- the transition state of the gas-phase protolysis SiCl(CH3)2(OH) + H2O → SiCl(CH3)(OH)2 + CH4, singlet path: ωB97X-D3(BJ) abs(ν_imag) 1183 1/cm, length of the additional Si-H bond between the two reactants 1.79 angstrom, Mayer bond order of the additional Si–H bond between the two reactants 0.16, Hirshfeld charge of the first reactant fragment -0.01 e
- (101)-oriented alpha-cristobalite SiO2 with 4.9 Q3 Si-OH surface sites per nm², gain peak (mostly the umbrella of CH3 bonded to C) in the infrared difference spectrum (after less before, reacting groups only, field normal to the surface, 20 cm-1 line width) of the step O-HfCl3* + iPrOH → O-HfCl2(OiPr)* + HCl (earlier: HfCl4 binds at O-H and loses Cl as HCl), cell area 1.6 nm²: r2SCAN+rVV10 (remark: such values missed their lab check in r2SCAN+rVV10; the product may have lower forms) harmonic frequency 1381 1/cm
- amorphous 3:2:1 indium-gallium-zinc oxide, O atom (bonded to 3 In; 2.36 Å from the defect) at interstitial H (charge -1; as a hydroxyl; nearest metals Ga at 2.4 Å, In at 2.5 Å, In at 2.8 Å, In at 3.0 Å and In at 3.6 Å): r2SCAN (remark: such values missed their lab check; a learned potential made the glass; it may ionize in a larger cell; metals trap two of the electrons, and in HSE06 such forms are almost never as stable as charge +1) ¹⁷O NMR quadrupolar coupling parameter C_Q 4.98 MHz, electric field gradient asymmetry parameter 0.31
- wurtzite AlN with Mg on 16.7% of the cation sites and Hf on 16.7% of the cation sites, (0001) film at +3% biaxial strain, one quasi-random Al32Mg8Hf8N48 cell, lowest unconstrained path found for polarization reversal in 48 formula units: LDA (remark: not checked against measurements) polarization switching barrier 41.7 meV per formula unit